First-principles data

When Mo on C's site in C (space group Fd-3m) (charge 0, spin 1, about Td symmetry, nucleus: Mo with 12 C at 1.86 to 2.59 Å, part of the defect and with the most spin) is calculated with r²SCAN on HSE06 geometries, the net spin on the atom (in its Voronoi cell) is 1.435 electrons. We ran HSE06 on r²SCAN+rVV10 geometries on rock-salt CaO with 1 Zn for Ca in 16 formula units (stress-free, space group I4mm) (remark: not checked against measurements; functionals give different space groups) and found that its computed band gap is 5.5 eV. We ran HSE06 on interstitial Ir in 4H-SiC (space group P6₃mc, no. 186) (4H polytype, charge +2, spin 1/2, about Cs symmetry, nucleus: C with 4 Si at 1.86 to 2.04 Å and 1 Ir at 2.22 Å, 2.22 Å from the atom with the most spin) (remark: this charge is never the stable one; sensitive to the k-mesh) and found that its isotropic ¹³C hyperfine coupling a is 33.8 MHz, its axial ¹³C hyperfine coupling b (A∥ = a + 2b) is 5.78 MHz, its net spin on the atom (in its Voronoi cell) is 0.062 electrons, its net s spin on the atom (in its PAW sphere) is 0.005 electrons and its net p spin on the atom (in its PAW sphere) is 0.025 electrons. We ran LAK on r²SCAN geometries on an O atom (bonded to 1 In and 2 Ga; 3.38 Å from the defect) at interstitial H (charge -1; as H on metal; nearest metals In at 1.8 Å, In at 1.9 Å, Ga at 2.6 Å, Ga at 3.0 Å and Ga at 3.1 Å) in amorphous indium gallium oxide with an atomic In:Ga ratio of 1:2 (remark: such values missed their lab check; a learned potential made the glass; usually not the lowest form at this charge; includes a lasting rearrangement of the glass) and found that its quadrupole coupling C_Q of ¹⁷O is 4.77 MHz. When a Zn atom (with a share of the trapped electrons; neighbours O at 2.00, 2.02 and 2.05 Å; nearest metal Zn at 2.53 Å; 1.69 Å from the defect) at an O vacancy (charge 0; the missing O was bonded to 1 Ga and 3 Zn; nearest metals Zn at 1.7 Å, Zn at 1.7 Å, Zn at 1.9 Å, Ga at 2.1 Å and Ga at 3.3 Å) in non-crystalline In–Ga–Zn oxide with [In]:[Ga]:[Zn] = 1:3:6 is calculated with LAK ΔSCF on r²SCAN geometries (remark: not checked against measurements; a learned potential made the glass), the core-level Zn 2p binding-energy shift (relative to its element's mean in the defect-free film) is -0.10 eV. We ran r²SCAN on r²SCAN+rVV10 geometries on the reaction W-O + H2 → W-H + H-O of one molecule with one W-O bond in a-WO₃ (on average for 3 bonds taken as representative) (remark: barely checked against measurements; a learned potential made the glass; its cells are open ones, with large voids; probably about 0.2 eV too low, to judge by coupled cluster on molecules; the search is unsure in glasses with a metal; reducing the cations instead may be far more favourable; at some sites the attacked bond doesn't fully break) and found that its transition-state energy (relative to the free gas and the empty glass) is 1.81 eV. We ran LAK ΔSCF on r²SCAN geometries on a Ga atom (with a share of the trapped electrons; neighbours O at 1.91, 1.93 and 1.97 Å; nearest metal Zn at 2.56 Å; 3.16 Å from the defect) at interstitial H (charge -1; as a hydroxyl; nearest metals Ga at 2.4 Å, Ga at 2.6 Å, Zn at 2.7 Å, Ga at 2.8 Å and In at 3.0 Å) in non-crystalline In–Ga–Zn oxide with [In]:[Ga]:[Zn] = 1:4:1 (remark: not checked against measurements; a learned potential made the glass; it may ionize in a larger cell; metals trap two of the electrons, and in HSE06 such forms are almost never as stable as charge +1; without the cell's charged background, about 0.2 eV higher per unit of positive charge) and found that its core-level Ga 2p binding-energy shift (relative to its element's mean in the defect-free film) is -1.17 eV. We ran r²SCAN on an extra H atom in amorphous Ta50Si20N30 (mean over cells, without zero-point energy) (remark: not checked against measurements; for H in metallic glasses such barriers are mostly above the measured ones; a learned potential made the glass) and found that its activation energy of permeation (per atom, from H2 gas) is 0.92 eV and its activation energy of diffusion is 1.11 eV. When the reaction Si3H8* → SiH3SiH2* + SiH3* on Si-terminated NbSi2(10-12) precovered with 7.8 CH3 per nm² (1.53 nm² cell) is calculated with RPBE//rev-vdW-DF2 (remark: not checked against measurements; the surface itself rearranges; it may split as it lands; the layer rearranges into a higher form than its reference, and a lower one may exist; may include a further rebuilding of the surface), the reaction energy (each species adsorbed separately) is 0.69 eV. We ran r²SCAN+rVV10 on the reaction Si-O + H2S → Si-SH + H-O of one molecule with one Si-O bond in amorphous silicon oxycarbide with 9% C and no H (modelled as Si42C10O64) (at one 1.68 Å bond picked for a low transition state, with the attacked Si bonded to 3 O and 1 C, and the leaving O to 2 Si at an angle of 125° to the bond, in the product) (remark: the glass is a bond-switching model) and found that its Bader charge of the attacked Si is 2.96 e, its Bader charge of the leaving O is -1.48 e, its Bader charge of the molecule's S is -0.62 e and its Bader charge of the transferred H is 0.63 e. When Ti on Hf's site next to Zr on Hf's site in HfO2 (space group Pca21) (charge -1, spin 1/2, about C1 symmetry, nucleus: O with 1 Ti at 2.03 Å, 1 Hf at 2.11 Å and 1 Zr at 2.11 Å, 2.03 Å from the atom with the most spin) is calculated with HSE06 (remark: the electron may be partly the host's own), the isotropic ¹⁷O hyperfine coupling a is 3.81 MHz, the axial ¹⁷O hyperfine coupling b (A∥ = a + 2b) is -1.64 MHz, the quadrupole coupling eQVzz/h of ¹⁷O is 1.92 MHz, the field-gradient asymmetry η is 0.46, the net spin on the atom (in its Voronoi cell) is 0.011 electrons and the net s spin on the atom (in its PAW sphere) is -0.001 electrons. When Ir impurity in MoSi₂ (space group I4/mmm, no. 139) (rich limits from the elemental reference phases or the onset of spontaneous vacancy formation, neglecting secondary compound phases) is calculated with r²SCAN (remark: not checked against measurements; may not be converged with the cell's size; this route is in doubt), the equilibrium activation energy of diffusion as an interstitial, from its most stable site (Mo-rich) is 6.42 eV and the equilibrium activation energy of diffusion as an interstitial, from its most stable site (Si-rich) is 7.83 eV. When the band of the N-H stretch of hydrogen-bonded NH bonded to two Si (one mode per cell) at the reacting site before the step O-H* + Hf(NMe2)4 → O-Hf(NMe2)3* + HNMe2 on β-phase Si₃N₄ (0001) surface with areal densities of 6.0 OH/nm² and 6.0 NH/nm² (1.5 nm² per periodic cell) is calculated with rev-vdW-DF2 (remark: not checked against measurements), the infrared intensity (per cell, field normal to the surface) is 10 km/mol. When the P63mc phase of GaN incorporating 2.7×10²¹ B atoms per cm³ in place of 6.25% of its Ga atoms (regularly spaced neutral dopants, constrained to the pristine r2SCAN cell, no SO coupling) is calculated with TASK on r²SCAN geometries (remark: not checked against measurements), the shift of the valence band edge on doping (aligned at the host's cores) is 0.047 eV, the spectral weight kept by the valence band edge is 94 %, the share of the valence band edge on B is 0.1 %, the shift of the conduction band edge on doping (aligned at the host's cores) is -0.126 eV, the spectral weight kept by the conduction band edge is 94 % and the share of the conduction band edge on B is 3.5 %. When a surface O atom (bonded to H and Zn, and to In of the adsorbate; 0.5 Å above the adsorbate-free surface's top heavy atom) beside the adsorbed product of the step O-H* + In(acac)3 → O-In(acac)2* + Hacac on hydroxylated wurtzite ZnO(0001), with 5.6 bridging OH per nm² (coverage 0.92 per nm²) is calculated with r²SCAN ΔSCF on r²SCAN+rVV10 geometries (remark: its lab check passed, but had no case like this; the slab has an unscreened polarization field; the product may have lower forms), the final-state (screening) part of the O 1s shift (relative to the substrate's own line) is 1.08 eV. We ran r²SCAN ΔSCF on r²SCAN+rVV10 geometries on a C atom (in C9H24N3Zr; bonded to 3 H and N; one of 3 alike) of the adsorbed product of the step O-H* + Zr(NEtMe)4 → O-Zr(NEtMe)3* + HNEtMe on amorphous Ta2O5 with 4.7 OH per nm² (coverage 0.79 per nm²) (remark: not checked against measurements; one small patch, and a learned potential made the glass; the surface is metastable, as it has a lower form; the product may have lower forms) and found that its core-level C 1s binding-energy shift (relative to C bonded to 3 H and N in gaseous Zr(NEtMe)4, a mean over 4 such atoms) is -0.56 eV, its initial-state part of the C 1s shift (relative to C bonded to 3 H and N in gaseous Zr(NEtMe)4, a mean over 4 such atoms) is 0.15 eV and its final-state (screening) part of the C 1s shift (relative to C bonded to 3 H and N in gaseous Zr(NEtMe)4, a mean over 4 such atoms) is -0.71 eV. When S on O's site next to Zn on Ga's site in β-Ga2O3 (space group C2/m) (charge 0, spin 1/2, on the Ga site with 4 O at a mean 1.84 Å and the O site with 3 Ga at a mean 1.91 Å, about Cs symmetry, nucleus: Ga with 5 O at 1.94 to 2.12 Å and 1 S at 2.32 Å, 2.32 Å from the atom with the most spin, mean of 2 alike) is calculated with r²SCAN on HSE06 geometries (remark: this charge is never the stable one; the sign means little, as η is near 1), the quadrupole coupling eQVzz/h of ⁶⁹Ga is -10.2 MHz. When the reaction of SiH(OH)₂–GeH₃ (model compound for SiGe) with HF and the H₃O⁺ ion that cleaves the Si–Ge linkage in water (with 3 extra water molecules treated explicitly, 1 mol L⁻¹ preassembled etchant, via an associative pathway) is calculated with r²SCAN-D4/SMD//B3LYP-D4 (remark: this method missed its lab check; ωB97M-V's barriers for Ge and SiGe are far above those from measured etch rates), the Gibbs energy barrier at 25 °C (largest rise from the reactants or any minimum reached first) is 75.3 kJ/mol and the log10 of the Eyring rate per bond in s⁻¹ (25 °C, 1 mol/L of preassociated etchant) is -0.4. We ran RPBE + transition-state theory with a kT/h prefactor on a Si dangling bond (backed by three Si) near the interface of HfO2 on Si(001) (0.7 Å into the Si from interface 2, the lower (001) face of Si against HfO2, total charge 0, reaction: Si• + H2S → Si-SH + H) (remark: one path at one site in one model; a route with other bond changes is lower; the released atom ends up bonded, not free; not checked against measurements) and found that its log10 of the zero-point-corrected reverse rate per second (at 125 °C) is 1.1 and its log10 of the zero-point-corrected reverse rate per second (at 400 °C) is 6.1. When gaseous WOCl4(AsH3) (name: (arsine)tetrachlorooxotungsten) is calculated with binary-encounter-Bethe (BEB) theory on G0W0 levels//ωB97X-D3(BJ) (remark: not checked against measurements), the total electron-impact ionization cross section at 12 eV is 0.504 Å², the total electron-impact ionization cross section at 15 eV is 3.43 Å², the total electron-impact ionization cross section at 20 eV is 9.68 Å², the total electron-impact ionization cross section at 30 eV is 17.7 Å², the total electron-impact ionization cross section at 50 eV is 23.8 Å² and the total electron-impact ionization cross section at 70 eV is 24.8 Å². We ran r²SCAN+rVV10 on the reaction AsH2C(CH3)3(g) → AsHC(CH3)3* + H* (dissociative adsorption; AsHC(CH3)3 goes to the In atom and H to the As atom) at two bonded surface atoms (bare In and bare As) on clean (110)-oriented InAs surface (in-plane supercell area 1.57 nm²) and found that its length of the new As-In bond in the product is 2.63 Å and its length of the new H-As bond in the product is 1.51 Å. When an O vacancy near the interface of amorphous Al2O3 on ZnO(11-20) (0.6 Å into the ZnO from interface 2, at a site bonded to 1 Al + 3 Zn) is calculated with HSE06 (remark: one site in one model; one charge is only metastable; this method missed its lab check), the vertical level above valence band of ZnO (charge +1 to +2) is 1.27 eV, the relaxation energy after the vertical transition (charge +1 to +2) is 1.46 eV and the mass-weighted displacement ΔQ between the charge states (+2/+1) is 7.2 amu^½ Å. We ran LDA on Pca2₁ Hf₀.₇₅Zr₀.₂₅O₂ with 12.5% Gd on cation sites, compensated by vacancies on 3.12% of O sites (σ = 0, single SQS configuration, Hf₂₁Zr₇Gd₄O₆₂) (remark: not checked against measurements) and found that its lattice constant a is 5.204 Å, its lattice constant b is 5.033 Å and its lattice constant c is 5.078 Å. We ran r²SCAN on HSE06 geometries on the Cl–Ta complex (Cl_O–Ta_Zr) in monoclinic ZrO₂ (charge -1, spin 1/2, on the O site with 3 Zr at a mean 2.09 Å, about C1 symmetry, nucleus: O with 2 Zr at 2.06 to 2.13 Å and 1 Ta at 2.09 Å, 2.09 Å from the atom with the most spin) (remark: this charge is never the stable one; in a test radical the isotropic part was over 25% off the all-electron value) and found that its isotropic ¹⁷O hyperfine coupling a is -0.75 MHz and its axial ¹⁷O hyperfine coupling b (A∥ = a + 2b) is -2.37 MHz.